Q: What does DFT (PBE) give for orthorhombic Sr3CaHF7 (space group #38) (remark: doubtful: it includes the strain energy of another functional's geometry)?
A: The heat of formation is -3.50 eV atom⁻¹.

Task: estimate the PBE+D3(BJ) result for MoSSe (space group P3m1).
Answer: heat of formation -0.83 eV atom⁻¹

Task: estimate the SevenNet-l3i5 (machine-learned potential) result for rhombohedral Au6GaAlCl12 (space group #166) (remark: doubtful: it relaxed to a cell whose proportions differ from the given one's by over 8%).
Answer: heat of formation -0.42 eV atom⁻¹

Task: estimate the DFT (PBEsol) result for orthorhombic Sc3Hf2N3O4 (space group #71).
Answer: heat of formation -2.29 eV atom⁻¹

Task: estimate the MACE-MPA-0 (machine-learned potential) result for monoclinic Sn4SSe3 (space group #9) (remark: doubtful: it includes the strain energy of another functional's geometry).
Answer: heat of formation -0.43 eV atom⁻¹

Task: estimate the RPBE result for tetragonal LaYAl2O6 (space group #123).
Answer: heat of formation -3.04 eV atom⁻¹

Q: What does r2SCAN+rVV10 give for orthorhombic AuNi2 (space group #71) (remark: doubtful: it includes the strain energy of another functional's geometry)?
A: The heat of formation is 0.12 eV atom⁻¹.

Q: What does SevenNet-l3i5 (machine-learned potential) give for orthorhombic FeCdIn8 (space group #21) (remark: doubtful: it relaxed to a cell whose proportions differ from the given one's by over 8%)?
A: The heat of formation is 0.06 eV atom⁻¹.

Task: estimate the PET-MAD-S 1.6 (machine-learned potential) result for hexagonal SbNbC2 (space group #186) (remark: doubtful: it relaxed to a cell whose proportions differ from the given one's by over 8%).
Answer: heat of formation 0.65 eV atom⁻¹

Q: What does PBE+D3 give for Pb3Si (space group P3m1)?
A: The heat of formation is 0.42 eV atom⁻¹.

Q: What does DFT (PBE) give for cubic Pb2MgIrO6 (space group #225)?
A: The heat of formation is -1.26 eV atom⁻¹.

Task: estimate the DFT (PBE) result for hexagonal Ir4SiPd (space group #187).
Answer: heat of formation 0.09 eV atom⁻¹